Calculated properties

| Formula | Symmetry | Case | Theory | Remark | Result |
|---|---|---|---|---|---|
| Hf3N2(10-11) slab | R-3c | film 6.8 angstroms in thickness | DFT-PBEsol | - | density of states within about 0.2 eV of the Fermi level 0.608 states/eV per atom |
| La5In3 | I4/mcm | (101) surface, 11.0 Å film | DFT-HSE06 | - | density of states within about 0.2 eV of the Fermi level 0.804 states/eV per atom |
| GeSbTe3 | R3m | sheet, 2 layers | r2SCAN+rVV10 | doubtful | density of states within about 0.2 eV of the Fermi level 0.440 states/eV per atom |
| Mg2NiSi(11-20) slab | P6_3/mmc | film 8.2 angstroms in thickness | MS-PBEl | - | density of states within about 0.2 eV of the Fermi level 0.257 states/eV per atom |
| Ti2PtNiAl2 | P-6m2 | - | DFT-HSE06 | - | density of states within about 0.2 eV of the Fermi level 0.529 states/eV per atom |
| Mg2PdBi(110) slab | P4/mmm | film 9.3 angstroms in thickness | DFT-r2SCAN | doubtful | density of states within about 0.2 eV of the Fermi level 0.481 states/eV per atom |
| Ti4Nb4Zn(100) slab | I4/mmm | film 4.7 angstroms in thickness | BEEF-vdW | - | density of states within about 0.2 eV of the Fermi level 1.360 states/eV per atom |
| Mg3La3Pd2In(10-10) slab | P-62m | film 6.5 angstroms in thickness | DFT-r2SCAN | - | density of states within about 0.2 eV of the Fermi level 0.775 states/eV per atom |
| Cr2Co | I4/mmm | - | HSE12 | - | density of states within about 0.2 eV of the Fermi level 0.322 states/eV per atom; mean Fermi velocity 6.588 10⁵ m/s |
| Hf4NbN5(001) slab | I4/m | film 9.0 angstroms in thickness | GAM | - | density of states within about 0.2 eV of the Fermi level 0.409 states/eV per atom |
| ScAg2Zn(001) slab | Cmcm | film 4.6 angstroms in thickness | DFT-r2SCAN | - | density of states within about 0.2 eV of the Fermi level 0.624 states/eV per atom |
| TiV2WN2(010) slab | Imm2 | film 8.4 angstroms in thickness | v2-sregTM | - | density of states within about 0.2 eV of the Fermi level 0.851 states/eV per atom |
| TiMo2 | - | film, in (110) orientation,, ~11 Å thick, outermost Ti replaced by Al | DFT-PBEsol | - | density of states within about 0.2 eV of the Fermi level 0.903 states/eV per atom |
| CoCrP2(001) slab | P2_1/m | film 11.6 angstroms in thickness | DFT (LDA) | - | density of states within about 0.2 eV of the Fermi level 0.849 states/eV per atom |
| PtPdZn4(100) slab | C2/m | film 16.2 angstroms in thickness | DFT-HSE06 | - | density of states within about 0.2 eV of the Fermi level 0.241 states/eV per atom |
| RhCo2Al3 | P4/mmm | (110) surface, 4.1 Å film | DFT-r2SCAN | - | density of states within about 0.2 eV of the Fermi level 0.603 states/eV per atom; spin polarisation near the Fermi level -39.91 %; largest spin moment on one atom 1.447 μB |
| MgScNi | Cmcm | - | DFT-r2SCAN | - | density of states within about 0.2 eV of the Fermi level 0.610 states/eV per atom |
| Hf3Ru2Ir(110) slab | P4/mmm | film 9.2 angstroms in thickness | HSEsol | - | density of states within about 0.2 eV of the Fermi level 0.300 states/eV per atom |
| TaRh2Al(100) slab | I4/mmm | film 10.1 angstroms in thickness | r2SCAN+rVV10 | - | density of states within about 0.2 eV of the Fermi level 0.607 states/eV per atom |
| RuNi4Al5(100) slab | C2/m | film 17.8 angstroms in thickness | DFT-r2SCAN | - | density of states within about 0.2 eV of the Fermi level 0.414 states/eV per atom |
| PtZn3 | I4/mmm | (100) surface, 3.8 Å film | DFT-r2SCAN | doubtful | density of states within about 0.2 eV of the Fermi level 0.424 states/eV per atom |
| Mg4AuZn3(10-10) slab | R-3m | film 6.6 angstroms in thickness | BEEF-vdW | - | density of states within about 0.2 eV of the Fermi level 0.406 states/eV per atom |
| La3BiS2(11-20) slab | P-3m1 | film 4.3 angstroms in thickness | vdW-DF-C09 | doubtful | density of states within about 0.2 eV of the Fermi level 0.674 states/eV per atom |
| Y6BSe3S2(010) slab | C2/m | film 17.6 angstroms in thickness | DFT-HSE06 | - | density of states within about 0.2 eV of the Fermi level 0.333 states/eV per atom |